Computed values

- Ni(111) + 19.2 S/nm² (adsorbed on the bare surface), reaction H2S(g) → S(surface) + H2(g), periodic surface cell, 0.62 nm² in area: RPBE//r²SCAN+rVV10 (remark: r2SCAN+rVV10 missed its lab check; a rebuilt layer, which a real surface needn't reach; its electronic state is in doubt) mean reaction energy (from zero up to this coverage) -0.56 eV
- initially bare wurtzite ZnO(10-10) after O → 2 Cl substitution of 1.5 O per nm², reaction O(surface) + 2 HCl(g) → 2 Cl(surface) + H2O(g), periodic surface cell, 1.34 nm² in area: HSE06//r²SCAN+rVV10 (remark: not checked against measurements) mean reaction energy (from zero up to this coverage) -2.25 eV, mean reaction energy (from 0.7 per nm² up to this coverage) -2.22 eV
- initially bare Ru(10-10), after adsorbing 6.5 O per nm², reaction 1/2 O2(g) → O(surface), 0.92 nm² cell: rev-vdW-DF2//r²SCAN+rVV10 (remark: r2SCAN+rVV10 missed its lab check; r2SCAN+rVV10's magnetism here may be an artefact) mean reaction energy (from zero up to this coverage) -2.81 eV, mean reaction energy (from 4.4 per nm² up to this coverage) -2.57 eV
- Pt(111) + 11.2 I/nm² (adsorbed on the bare surface), reaction HI(g) → I(surface) + 1/2 H2(g), periodic surface cell, 0.80 nm² in area: RPBE//r²SCAN+rVV10 (remark: r2SCAN+rVV10 missed its lab check; a rebuilt layer, which a real surface needn't reach; r2SCAN+rVV10's magnetism here may be an artefact) mean reaction energy (from zero up to this coverage) -0.37 eV
- clean NiAl(110) surface after uptake of 4.3 F atoms/nm², reaction F(g) → F(surface), periodic surface cell, 0.92 nm² in area: RPBE//r²SCAN+rVV10 (remark: r2SCAN+rVV10 missed its lab check; a rebuilt layer, which a real surface needn't reach) mean reaction energy (from zero up to this coverage) -4.57 eV
- hydroxylated rutile SnO2(110), with 4.7 terminal OH and 4.7 bridging OH per nm², after replacing 2.3 OH per nm² by Cl, reaction OH(surface) + 1/2 Cl2(g) → Cl(surface) + 1/2 O2(g) + 1/2 H2(g), periodic surface cell, 1.29 nm² in area: r²SCAN+rVV10 (remark: not checked against measurements; sensitive to the slab's thickness) mean reaction energy (from zero up to this coverage) 1.17 eV
- structurally rearranged, initially clean (001) face of monoclinic HfO2 that has adsorbed 8.5 HF molecules per square nanometer, reaction HF(g) → HF(surface, split or whole), periodic surface cell, 1.05 nm² in area: (RPA+rSE)@PBEsol//r²SCAN+rVV10 (remark: not checked against measurements; a rebuilt layer, which a real surface needn't reach; rSE may overbind here) mean reaction energy (from zero up to this coverage) -2.00 eV
- 4H-SiC(0001), with one H on each top Si atom, after adsorbing 2.0 O per nm², reaction 1/2 O2(g) → O(surface), periodic surface cell, 0.98 nm² in area: r²SCAN+rVV10 (remark: this method missed its lab check on metals; a rebuilt layer, which a real surface needn't reach; on the hexagonally stacked one of this polytype's two terraces) mean reaction energy (from zero up to this coverage) -3.54 eV, mean reaction energy (from 1.0 per nm² up to this coverage) -3.63 eV
- AlN(10-10), with one OH on each top Al and one H on each top N, after adsorbing 2.2 HF per nm², reaction HF(g) → HF(surface, split or whole), periodic surface cell, 0.93 nm² in area: rev-vdW-DF2//r²SCAN+rVV10 (remark: not checked against measurements; a rebuilt layer, which a real surface needn't reach; the starting surface has a lower form) mean reaction energy (from zero up to this coverage) -2.03 eV, mean reaction energy (from 1.1 per nm² up to this coverage) -1.69 eV
- β-Si3N4(0001) precovered with 6.0 F/nm² and 6.0 NH/nm², with 1.3 N/nm² each then replaced by 3 F, reaction N(surface) + 3/2 F2(g) → 3 F(surface) + 1/2 N2(g), periodic surface cell, 1.50 nm² in area: r²SCAN+rVV10 (remark: not checked against measurements; a rebuilt layer, which a real surface needn't reach) mean reaction energy (from zero up to this coverage) -9.87 eV
- initially bare GaN(10-10), after adsorbing 2.0 F per nm², reaction F(g) → F(surface), 0.99 nm² cell: r²SCAN+rVV10 (remark: not checked against measurements) mean reaction energy (from zero up to this coverage) -3.94 eV
- 1L MoS2, fluorine-for-sulfur substitution, 11.5 atoms/nm², reaction S(surface) + 1/2 F2(g) → F(surface) + 1/2 S2(g), periodic surface cell, 1.40 nm² in area: HSE06//r²SCAN+rVV10 (remark: not checked against measurements) mean reaction energy (from zero up to this coverage) -0.49 eV
- N-adsorbed Ge(100) (θ = 9.4 N/nm², clean starting surface: p(2×2), buckled dimers), reaction NH3(g) → N(surface) + 3/2 H2(g), periodic surface cell, 1.28 nm² in area: RPBE//r²SCAN+rVV10 (remark: r2SCAN+rVV10 missed its lab check on metals; a rebuilt layer, which a real surface needn't reach) mean reaction energy (from zero up to this coverage) 1.34 eV
- pristine rutile TiO2(110) after adsorption of 7.8 HCl/nm², reaction HCl(g) → HCl(surface, split or whole), periodic surface cell, 1.15 nm² in area: r²SCAN+rVV10 (remark: not checked against measurements; a rebuilt layer, which a real surface needn't reach; sensitive to the slab's thickness) mean reaction energy (from zero up to this coverage) -0.91 eV, mean reaction energy (from 5.2 per nm² up to this coverage) -0.32 eV
- Cu(100) + 11.8 I/nm² (adsorbed on the bare surface), reaction HI(g) → I(surface) + 1/2 H2(g), periodic surface cell, 1.01 nm² in area: RPBE//r²SCAN+rVV10 (remark: r2SCAN+rVV10 missed its lab check; a rebuilt layer, which a real surface needn't reach) mean reaction energy (from zero up to this coverage) -0.51 eV
- initially clean bixbyite In2O3(111) after adsorption of 1.7 HCl/nm², reaction HCl(g) → HCl(surface, split or whole), periodic surface cell, 1.78 nm² in area: (RPA+rSE)@PBEsol//r²SCAN+rVV10 (remark: not checked against measurements) mean reaction energy (from zero up to this coverage) -2.36 eV
- α-cristobalite SiO2(101) with 4.9 single silanols per nm², after adsorbing 4.9 HF per nm², reaction HF(g) → HF(surface, split or whole), 1.63 nm² cell: RPBE//r²SCAN+rVV10 (remark: not checked against measurements) mean reaction energy (from zero up to this coverage) -0.62 eV, mean reaction energy (from 3.7 per nm² up to this coverage) -0.55 eV
- initially bare Si(100), with buckled dimers (p(2×2)), after adsorbing 1.7 HF per nm², reaction HF(g) → HF(surface, split or whole), 1.18 nm² cell: HSE06//r²SCAN+rVV10 (remark: r2SCAN+rVV10 missed its lab check on metals) mean reaction energy (from zero up to this coverage) -2.97 eV, mean reaction energy (from 0.8 per nm² up to this coverage) -3.00 eV
- initially bare Ir(111), after adsorbing 15.7 Br per nm², reaction HBr(g) → Br(surface) + 1/2 H2(g), 0.76 nm² cell: rev-vdW-DF2//r²SCAN+rVV10 (remark: r2SCAN+rVV10 missed its lab check; a rebuilt layer, which a real surface needn't reach) mean reaction energy (from zero up to this coverage) -0.47 eV
- TiN(111), with a full layer of O in the places of the next N, after adsorbing 19.4 Cl per nm², reaction Cl(g) → Cl(surface), periodic surface cell, 0.93 nm² in area: r²SCAN+rVV10 (remark: not checked against measurements; a rebuilt layer, which a real surface needn't reach) mean reaction energy (from zero up to this coverage) -2.61 eV
- InP(110) (initially clean) + 8.2 HCl(ads) per nm², reaction HCl(g) → HCl(surface, split or whole), periodic surface cell, 1.47 nm² in area: r²SCAN+rVV10 (remark: this method missed its lab check on metals; a rebuilt layer, which a real surface needn't reach) mean reaction energy (from zero up to this coverage) -1.16 eV, mean reaction energy (from 6.1 per nm² up to this coverage) -0.69 eV
- initially bare NiSi(010), in the setting Pnma, whose b is the shortest axis, after adsorbing 14.2 Br per nm², reaction HBr(g) → Br(surface) + 1/2 H2(g), 1.13 nm² cell: r²SCAN+rVV10 (remark: not checked against measurements; a rebuilt layer, which a real surface needn't reach; the starting surface has a lower form) mean reaction energy (from zero up to this coverage) -0.91 eV
- Mo(110) + 28.6 F/nm² (adsorbed on the bare surface), reaction 1/2 F2(g) → F(surface), periodic surface cell, 0.84 nm² in area: r²SCAN+rVV10 (remark: this method missed its lab check; a rebuilt layer, which a real surface needn't reach) mean reaction energy (from zero up to this coverage) -3.67 eV, mean reaction energy (from 21.5 per nm² up to this coverage) -3.13 eV
- W(110) + 7.1 Cl/nm² (adsorbed on the bare surface), reaction HCl(g) → Cl(surface) + 1/2 H2(g), periodic surface cell, 0.85 nm² in area: r²SCAN+rVV10 (remark: this method missed its lab check) mean reaction energy (from zero up to this coverage) -1.97 eV
- initially bare MgO(100) with 5.7 O per nm² removed and 2 F put in place of each, reaction O(surface) + 2 HF(g) → 2 F(surface) + H2O(g), periodic surface cell, 1.41 nm² in area: RPBE//r²SCAN+rVV10 (remark: not checked against measurements; a rebuilt layer, which a real surface needn't reach) mean reaction energy (from zero up to this coverage) -1.95 eV, mean reaction energy (from 2.8 per nm² up to this coverage) -2.08 eV
- initially bare α-Al2O3(0001), after adsorbing 2.9 HBr per nm², reaction HBr(g) → HBr(surface, split or whole), 1.37 nm² cell: r²SCAN+rVV10 (remark: not checked against measurements) mean reaction energy (from zero up to this coverage) -2.19 eV, mean reaction energy (from 0.7 per nm² up to this coverage) -2.17 eV
- hydroxylated monoclinic ZrO2(-111), with 4.5 bridging OH per nm², after replacing 3.0 OH per nm² by F, reaction OH(surface) + 1/2 F2(g) → F(surface) + 1/2 O2(g) + 1/2 H2(g), periodic surface cell, 1.33 nm² in area: RPBE//r²SCAN+rVV10 (remark: not checked against measurements) mean reaction energy (from zero up to this coverage) -0.92 eV
- Al(110) + 13.3 O/nm² (adsorbed on the bare surface), reaction O(g) → O(surface), periodic surface cell, 0.90 nm² in area: r²SCAN+rVV10 (remark: this method missed its lab check; a rebuilt layer, which a real surface needn't reach) mean reaction energy (from zero up to this coverage) -7.76 eV
- InGaZnO4 (amorphous, initially bare) after 2-for-1 substitution of Br for O at 6.0 O sites per square nanometer, reaction O(surface) + Br2(g) → 2 Br(surface) + 1/2 O2(g), periodic surface cell, 1.16 nm² in area: RPBE//r²SCAN+rVV10 (remark: not checked against measurements; a rebuilt layer, which a real surface needn't reach; one patch of a glass that a learned potential made) mean reaction energy (from zero up to this coverage) -0.34 eV
- clean RuAl(110) surface after uptake of 16.0 S atoms/nm², reaction 1/2 S2(g) → S(surface), periodic surface cell, 1.00 nm² in area: r²SCAN+rVV10 (remark: this method missed its lab check; a rebuilt layer, which a real surface needn't reach; r2SCAN+rVV10's magnetism here may be an artefact) mean reaction energy (from zero up to this coverage) -2.09 eV, mean reaction energy (from 12.0 per nm² up to this coverage) -1.38 eV
- F-substituted α-MoO3(010) (initially bare, 3.1 O replaced per nm², 2 F per replaced O), reaction O(surface) + 2 HF(g) → 2 F(surface) + H2O(g), periodic surface cell, 1.29 nm² in area: HSE06//r²SCAN+rVV10 (remark: not checked against measurements; a rebuilt layer, which a real surface needn't reach; the slab may be too thin) mean reaction energy (from zero up to this coverage) -0.29 eV, mean reaction energy (from 1.5 per nm² up to this coverage) -0.53 eV